Simulation summary

HSE06 gives GaSc3N3As (P3m1, #156) (on the lattice of GaIn3N3As) a calculated E_gap of 0.00 eV.
TM gives chromium silver mercury selenide (Cr4AgHgSe8) (F-43m, #216) (spins up-up-down-down) a calculated E_gap of 0.00 eV.
evGW0@r2SCAN predicts that CsCrSO6 (P312) (on the lattice of CsMoSO6) has a calculated E_gap of 2.04 eV.
HSE06@PBE predicts that Cd2SeTe (P-4m2, #115) has a calculated E_gap of 1.21 eV.
HSE06 gives U2Fe2Ga (P4/mbm) a calculated E_gap of 0.00 eV.
r²SCAN predicts that Ba2HfOS3 (Immm, #71) has a calculated E_gap of 2.03 eV.
SCAN predicts that the Y-Pb compound Y2Pb (P4/nmm, #129) has a calculated E_gap of 0.00 eV.
rSCAN gives IrAgCu2Al4 (P3m1) (+1.6% uniaxial strain along [0001]) a calculated E_gap of 0.00 eV.
HISS predicts that scandium oxide fluoride (ScOF) (R-3m, #166) has a calculated E_gap of 7.18 eV.
r2SCAN+rVV10 gives C26H26S2 (P-1, #2) (at 4 GPa) a calculated E_gap of 2.22 eV.
HSE06 predicts that Ag2ZnSnS3Te (Cm, #8) (+4.5% shear strain between [100] and [010]) has a calculated E_gap of 0.96 eV.
vdW-DF3-opt1 gives TaMoSi2C4 (P3m1, #156) (at 4 GPa) a calculated E_gap of 0.00 eV.
r2SCAN+rVV10 gives TaNb2WS8 (Imm2) a calculated E_gap of 0.00 eV.
PBEsol predicts that chromium boride (Cr3B4) (Immm, #71) (at 8 GPa) has a calculated E_gap of 0.00 eV. In the lab, Cr3B4 (Immm) at ambient pressure shows a band gap of 0 eV (metallic, no gap).
r²SCAN predicts that the Y-Ru-Ni compound Y4RuNi3 (I4/mmm, #139) (-0.75% biaxial strain in the (001) plane) has a calculated E_gap of 0.00 eV.
MS1 predicts that the Ti-Rh-Co-Sn compound TiRhCoSn (R3m, #160) has a calculated E_gap of 0.30 eV.